First-principles data

Crystal  Space group  Theory  Result
rhombohedral Cl6TeTl8  R-3  r2SCAN+rVV10  nearest neighbours (Tl–Cl) 3.04 Å; nearest neighbours (Tl–Te) 3.25 Å
orthorhombic Ga3NiSc  Pnma  DFT-r2SCAN  nearest neighbours (Ni–Ga) 2.34 Å; nearest neighbours (Sc–Ga) 2.84 Å
tetragonal GaLaPt2Si  P4/nmm  DFT-r2SCAN  nearest neighbours (Pt–Si) 2.39 Å; nearest neighbours (Pt–Ga) 2.59 Å; nearest neighbours (La–Pt) 3.23 Å
orthorhombic F5Fe4O3  Imm2  r2SCAN+U  nearest neighbours (Fe–O) 1.88 Å; nearest neighbours (Fe–F) 2.01 Å
monoclinic Pb2Se6Tl3U  C2/m  r2SCAN+rVV10  nearest neighbours (U–Se) 2.76 Å; nearest neighbours (Pb–Se) 3.05 Å; nearest neighbours (Tl–Se) 3.21 Å
Ca2LaRh  Cmcm  DFT-r2SCAN  nearest neighbours (La–Rh) 2.66 Å; nearest neighbours (Ca–Rh) 3.11 Å
monoclinic Cu2Ni3Zn2  C2/m  DFT-r2SCAN  nearest neighbours (Ni–Zn) 2.46 Å; nearest neighbours (Ni–Ni) 2.48 Å; nearest neighbours (Cu–Zn) 2.52 Å
tetragonal Fe5TiV4  P4/mmm  DFT-r2SCAN  nearest neighbours (V–Fe) 2.51 Å; nearest neighbours (Ti–Fe) 2.62 Å
orthorhombic Cu3Hf2Sc3  Immm  DFT-r2SCAN  nearest neighbours (Hf–Cu) 2.74 Å; nearest neighbours (Sc–Cu) 2.74 Å
RuIr3Ga4  Pmmm  DFT-r2SCAN  nearest neighbours (Ru–Ga) 2.57 Å; nearest neighbours (Ir–Ga) 2.59 Å
monoclinic C2NOZr4  P2/m  DFT-r2SCAN  nearest neighbours (Zr–C) 2.27 Å; nearest neighbours (Zr–N) 2.34 Å; nearest neighbours (Zr–O) 2.39 Å
TlOsOCl4  C2/m  r2SCAN+rVV10  nearest neighbours (Os–O) 1.86 Å; nearest neighbours (Os–Cl) 2.33 Å; nearest neighbours (Tl–Cl) 3.14 Å
triclinic MnO8W2Y  P1  r2SCAN+U  nearest neighbours (W–O) 1.75 Å; nearest neighbours (Mn–O) 2.04 Å; nearest neighbours (Y–O) 2.24 Å
tetragonal Br2Cl4Rb  I-42d  r2SCAN+rVV10  nearest neighbours (Br–Cl) 2.35 Å; nearest neighbours (Rb–Cl) 3.31 Å
La7In3N2  Cmmm  DFT-r2SCAN  nearest neighbours (La–N) 2.47 Å; nearest neighbours (La–In) 3.54 Å
CdGa2Br2Cl6  P-3  r2SCAN+rVV10  nearest neighbours (Ga–Cl) 2.23 Å; nearest neighbours (Ga–Br) 2.25 Å; nearest neighbours (Cd–Cl) 2.64 Å
tetragonal IrMoTa6  I4/mmm  DFT-r2SCAN  nearest neighbours (Ta–Ir) 2.78 Å; nearest neighbours (Ta–Mo) 2.78 Å; nearest neighbours (Ta–Ta) 2.83 Å
monoclinic B4Ga8O18  Cm  DFT-r2SCAN  nearest neighbours (B–O) 1.35 Å; nearest neighbours (Ga–O) 1.78 Å
Ca2Pd3AlSi4  P-4m2  DFT-r2SCAN  nearest neighbours (Pd–Si) 2.43 Å; nearest neighbours (Al–Si) 2.54 Å; nearest neighbours (Ca–Si) 3.11 Å
ZrNiAl-type AlGdPd  -  DFT-r2SCAN  nearest neighbours (Pd–Al) 2.65 Å; nearest neighbours (Gd–Pd) 2.96 Å
rhombohedral Ni4Sb3Te5  R3  DFT-r2SCAN  nearest neighbours (Ni–Sb) 2.60 Å; nearest neighbours (Ni–Te) 2.61 Å
Cs2B2S7  C2/c  r2SCAN+rVV10  nearest neighbours (B–S) 1.90 Å; nearest neighbours (Cs–S) 3.45 Å
tetragonal AgCuMg2  P4/mmm  DFT-r2SCAN  nearest neighbours (Mg–Cu) 2.72 Å; nearest neighbours (Mg–Ag) 2.85 Å
ZnSbN  Cm  r2SCAN+rVV10  nearest neighbours (N–N) 1.10 Å; nearest neighbours (Zn–Zn) 2.60 Å; nearest neighbours (Zn–Sb) 2.67 Å